formula  space group  system  theory  remark  result
MgSe4Zn3  P-43m, #215  C interstitial defect, an ordered alloy  r²SCAN  the spin is unsure; a lower state may be missing  no. of unpaired e⁻ (charge +2) 0.0; no. of unpaired e⁻ (charge +1) 1; no. of unpaired e⁻ (charge 0) 2; no. of unpaired e⁻ (charge -1) 1; local magnetic moment on the C atom in charge state +1, within its PAW sphere 0.42 μB; local magnetic moment on the C atom in charge state 0, within its PAW sphere 0.69 μB
MgO2Zn  Pmc2_1, #26  Mn on the Mg site, an ordered alloy  r²SCAN  -  no. of unpaired e⁻ (charge +3) 2; no. of unpaired e⁻ (charge +2) 3; no. of unpaired e⁻ (charge +1) 4; no. of unpaired e⁻ (charge 0) 5; local magnetic moment on the Mn atom in charge state +3, within its PAW sphere 1.80 μB; local magnetic moment on the Mn atom in charge state +2, within its PAW sphere 2.74 μB
HfO4Zr  P-1, #2  Re on the Zr site, an ordered alloy  r²SCAN  the spin is unsure  no. of unpaired e⁻ (charge +3) 0.0; no. of unpaired e⁻ (charge +2) 1; no. of unpaired e⁻ (charge +1) 2; no. of unpaired e⁻ (charge 0) 3; no. of unpaired e⁻ (charge -1) 2; no. of unpaired e⁻ (charge -2) 1
luzonite-type AlAs4Ga3  -  Ta interstitial defect, an ordered alloy  r²SCAN  the spin is unsure; a lower state may be missing  no. of unpaired e⁻ (charge +2) 3; no. of unpaired e⁻ (charge +1) 2; no. of unpaired e⁻ (charge 0) 1; no. of unpaired e⁻ (charge -1) 0.0; local magnetic moment on the Ta atom in charge state +2, within its PAW sphere 1.46 μB; local magnetic moment on the Ta atom in charge state +1, within its PAW sphere 1.00 μB
B-Nb2O5  C2/c  Be on Nb's site  r²SCAN  -  no. of unpaired e⁻ (charge +3) 0.0; no. of unpaired e⁻ (charge +2) 1; no. of unpaired e⁻ (charge +1) 0.0; no. of unpaired e⁻ (charge 0) 1; no. of unpaired e⁻ (charge -1) 0.0; no. of unpaired e⁻ (charge -3) 0.0
rhombohedral AlLaO3  R-3c, #167  Hf on the Al site  r²SCAN  -  no. of unpaired e⁻ (charge +1) 0.0; no. of unpaired e⁻ (charge 0) 1
zinc-blende BP  F-43m, #216  Mn on the B site  r²SCAN  -  no. of unpaired e⁻ (charge 0) 0.0; no. of unpaired e⁻ (charge -1) 1; local magnetic moment on the Mn atom in charge state -1, within its PAW sphere 0.68 μB
zinc-blende BN  -  Pt interstitial defect  r²SCAN  the spin is unsure; a lower state may be missing  no. of unpaired e⁻ (charge +2) 0.0
Ge4S3Se  P-1, #2  W on the Ge site, an ordered alloy, on the 2i site with 3 S neighbours at a mean 2.44 Å  r2SCAN+rVV10  the spin is unsure  no. of unpaired e⁻ (charge +1) 3; no. of unpaired e⁻ (charge 0) 2; no. of unpaired e⁻ (charge -1) 1; no. of unpaired e⁻ (charge -2) 0.0; local magnetic moment on the W atom in charge state +1, within its PAW sphere 2.18 μB; local magnetic moment on the W atom in charge state 0, within its PAW sphere 1.54 μB
zinc-blende GaP  F-43m  Pd on Ga's site  r²SCAN  the spin is unsure  no. of unpaired e⁻ (charge 0) 1; no. of unpaired e⁻ (charge -2) 1; no. of unpaired e⁻ (charge -3) 0.0; local magnetic moment on the Pd atom in charge state 0, within its PAW sphere 0.32 μB; local magnetic moment on the Pd atom in charge state -2, within its PAW sphere 0.33 μB
orthorhombic Sb2Se3  Pnma, #62  W interstitial defect  r2SCAN+rVV10  the spin is unsure; a lower state may be missing  no. of unpaired e⁻ (charge +6) 0.0; no. of unpaired e⁻ (charge +5) 1; no. of unpaired e⁻ (charge +4) 2; no. of unpaired e⁻ (charge +3) 3; no. of unpaired e⁻ (charge 0) 0.0; no. of unpaired e⁻ (charge -1) 1
AlInP2  P-4m2, #115  Mo on the Al site  r²SCAN  the spin is unsure  no. of unpaired e⁻ (charge +1) 2; no. of unpaired e⁻ (charge -1) 0.0; local magnetic moment on the Mo atom in charge state +1, within its PAW sphere 1.56 μB
α-quartz GeO2  -  Be on the Ge site  r²SCAN  the spin is unsure  no. of unpaired e⁻ (charge +3) 1; no. of unpaired e⁻ (charge +2) 2; no. of unpaired e⁻ (charge -1) 1; no. of unpaired e⁻ (charge -2) 0.0; local magnetic moment on the Be atom in charge state +3, within its PAW sphere 0.01 μB; local magnetic moment on the Be atom in charge state +2, within its PAW sphere 0.00 μB
AlAs4In3  P-43m, #215  vanadium on the Al site, an ordered alloy  r2SCAN+rVV10  -  no. of unpaired e⁻ (charge +1) 1; no. of unpaired e⁻ (charge 0) 2; local magnetic moment on the V atom in charge state +1, within its PAW sphere 1.34 μB; local magnetic moment on the V atom in charge state 0, within its PAW sphere 1.94 μB
cubic AsB  -  Sc on the B site  r²SCAN  -  no. of unpaired e⁻ (charge +2) 0.0; no. of unpaired e⁻ (charge +1) 1; no. of unpaired e⁻ (charge 0) 0.0; local magnetic moment on the Sc atom in charge state +1, within its PAW sphere 0.04 μB
monoclinic As2Se3  P21/c  I on Se's site, on the 4e site with 2 As neighbours at a mean 2.43 Å  r2SCAN+rVV10  -  no. of unpaired e⁻ (charge +1) 0.0; no. of unpaired e⁻ (charge 0) 1; local magnetic moment on the I atom in charge state 0, within its PAW sphere 0.06 μB
MgAl2O4 spinel  Fd-3m  interstitial Ni  r²SCAN  a lower state may be missing  no. of unpaired e⁻ (charge +4) 0.0; no. of unpaired e⁻ (charge +3) 1; no. of unpaired e⁻ (charge +2) 2; no. of unpaired e⁻ (charge +1) 1; no. of unpaired e⁻ (charge 0) 0.0; no. of unpaired e⁻ (charge -2) 0.0
O6Pb2TiZr  R3m, #160  Bi on the Ti site  r²SCAN  -  no. of unpaired e⁻ (charge 0) 1; no. of unpaired e⁻ (charge -1) 0.0
MgSe8Zn7  F-43m, #216  P on the Se site, an ordered alloy, on the 16e site with 3 Zn + 1 Mg neighbours at a mean 2.47 Å  r²SCAN  -  no. of unpaired e⁻ (charge 0) 1; no. of unpaired e⁻ (charge -1) 0.0
α-quartz SiO2  P3221  P on O's site  r²SCAN  -  no. of unpaired e⁻ (charge +4) 1
cristobalite-like GeSe2  I-42d, #122  Pt interstitial defect  r2SCAN+rVV10  the spin is unsure; a lower state may be missing  no. of unpaired e⁻ (charge +2) 0.0; no. of unpaired e⁻ (charge +1) 1; no. of unpaired e⁻ (charge 0) 0.0; no. of unpaired e⁻ (charge -2) 0.0; local magnetic moment on the Pt atom in charge state +1, within its PAW sphere 0.47 μB
zircon-type O4SiZr  -  Mo on the Si site  r²SCAN  the spin is unsure  no. of unpaired e⁻ (charge +2) 0.0; no. of unpaired e⁻ (charge +1) 1; no. of unpaired e⁻ (charge 0) 2; no. of unpaired e⁻ (charge -1) 3; no. of unpaired e⁻ (charge -3) 1; no. of unpaired e⁻ (charge -4) 0.0
Al8As7Sb  F-43m, #216  Ta interstitial defect, an ordered alloy  r²SCAN  the spin is unsure; a lower state may be missing  no. of unpaired e⁻ (charge +2) 3; no. of unpaired e⁻ (charge +1) 2; no. of unpaired e⁻ (charge 0) 1; local magnetic moment on the Ta atom in charge state +2, within its PAW sphere 1.52 μB; local magnetic moment on the Ta atom in charge state +1, within its PAW sphere 0.98 μB; local magnetic moment on the Ta atom in charge state 0, within its PAW sphere 0.49 μB
AlGaSb2  P-4m2, #115  P interstitial defect, an ordered alloy  r2SCAN+rVV10  the spin is unsure; a lower state may be missing  no. of unpaired e⁻ (charge +1) 0.0; no. of unpaired e⁻ (charge 0) 1; no. of unpaired e⁻ (charge -1) 0.0; local magnetic moment on the P atom in charge state 0, within its PAW sphere 0.07 μB